First-principles data

compound, space group, case, theory, remark, specific surface energy [J m⁻²], measured
Zn2SSe(11-20) slab, "P3m1, trigonal", thickness t = 3.9 Å, r²SCAN+D3(BJ), -, 0.49, -
NaInSe2, R-3m, "(11-20) surface, 4.0 Å film", vdW-DF, doubtful: it includes the strain energy of another functional's geometry, 0.23, -
MgAgAs-type LuAuSn(110) slab, -, thickness t = 4.7 Å, r²SCAN, doubtful: it includes the strain energy of another functional's geometry, 1.23, -
BaZnPF(100) slab, "P4/nmm, tetragonal", thickness t = 4.2 Å, r²SCAN, doubtful: it includes the strain energy of another functional's geometry, 0.68, -
Ta3CN2(010) slab, "Amm2, orthorhombic", thickness t = 4.6 Å, GGA-PBE, -, 3.12, -
AlBNAs(010) slab, "Cm, monoclinic", thickness t = 5.3 Å, GGA-PBEsol, -, 0.63, -
VPtNi(010) slab, "Imm2, orthorhombic", thickness t = 3.7 Å, GGA-PBE, -, 2.66, -
Ti3Pb(0001) slab, "P6_3/mmc, hexagonal", thickness t = 9.5 Å, GGA-PBE, doubtful: it includes the strain energy of another functional's geometry, 1.29, -
NbP(100) slab, "I4_1md, tetragonal", thickness t = 10.0 Å, r²SCAN, doubtful: it includes the strain energy of another functional's geometry, 2.78, -
Cd2SSe(100) slab, "Pmn2_1, orthorhombic", thickness t = 8.4 Å, GGA-PBEsol, -, 0.37, -
ScInAl2N4, P3m1, "(11-20) surface, 8.3 Å film", GGA-PBE, doubtful: it includes the strain energy of another functional's geometry, 1.35, -
ScVSi2(010) slab, "Pmc2_1, orthorhombic", thickness t = 5.0 Å, DFT-LDA, doubtful: it includes the strain energy of another functional's geometry, 2.24, -
HfTa2O6, I4/mmm, "(100) surface, 7.1 Å film", MACE-MPA-0 (machine-learned potential), -, 0.67, -
Nb4As3P(010) slab, "Cm, monoclinic", thickness t = 5.1 Å, GGA-PBEsol, -, 2.65, -
CoPdSi2, P21, "(100) surface, 4.6 Å film", MACE-MPA-0 (machine-learned potential), -, 1.04, -
LaBa2TaO6(010) slab, "C2/m, monoclinic", thickness t = 9.1 Å, MACE-MPA-0 (machine-learned potential), -, 1.14, -
PtPdGeSi(010) slab, "P2_1/m, monoclinic", thickness t = 7.2 Å, GGA-PBEsol, -, 1.52, -
Bi2O2S(100) slab, "I4/mmm, tetragonal", thickness t = 3.8 Å, PBE+D3, -, 0.57, -
Ti(001) slab, "Fm-3m, cubic", thickness t = 12.3 Å, MEAM (force field), -, 2.48, "Ti (phase not stated): mean surface energy = 1.69 J/m² (solid-vapor, at the melting point)"
NiPdGe2(100) slab, "Pmn2_1, orthorhombic", thickness t = 8.8 Å, DFT-LDA, doubtful: it includes the strain energy of another functional's geometry, 1.56, -
Zn2SeTe, P3m1, "(11-20) surface, 4.2 Å film", PBEsol+D3(BJ), doubtful: it includes the strain energy of another functional's geometry, 0.48, -
PdNiSi2(010) slab, "Pmn2_1, orthorhombic", thickness t = 16.1 Å, r²SCAN, doubtful: it includes the strain energy of another functional's geometry, 1.82, -
CoPd(11-20) slab, "R-3m, rhombohedral", thickness t = 8.0 Å, GGA-PBE, -, 1.66, -
anti-NiAs-type RhB(10-10) slab, -, thickness t = 11.6 Å, GGA-PBE, doubtful: it includes the strain energy of another functional's geometry, 2.35, -
LiGeSi, R3m, "(11-20) surface, 5.8 Å film", PET-MAD-S 1.6 (machine-learned potential), -, 0.93, -
Ni2Cu3Al5(110) slab, "P4/mmm, tetragonal", thickness t = 4.2 Å, SevenNet-0 (machine-learned potential), -, 1.19, -
Al5PAs4(010) slab, "Cm, monoclinic", thickness t = 6.0 Å, PET-MAD-S 1.6 (machine-learned potential), -, 0.91, -
LiLaBi2(100) slab, "P4/nmm, tetragonal", thickness t = 9.1 Å, PBEsol+D3(BJ), doubtful: it includes the strain energy of another functional's geometry, 1.36, -
AgCuAl, Imm2, "(100) surface, 4.5 Å film", r²SCAN, -, 1.42, -
Cu3In2AlO6(100) slab, "C2/m, monoclinic", thickness t = 15.2 Å, MACE-MPA-0 (machine-learned potential), -, 1.18, -
RuCoGeSi(100) slab, "P2_1, monoclinic", thickness t = 4.6 Å, GGA-PBE, doubtful: it includes the strain energy of another functional's geometry, 1.51, -
InGaSb2(11-20) slab, "P3m1, trigonal", thickness t = 6.8 Å, SCAN, doubtful: it includes the strain energy of another functional's geometry, 0.44, -